{"compound": "Rb3Ce2USe6", "space_group": "C2/m", "method": "HSE", "theoretical energy gap [eV]": 1.2}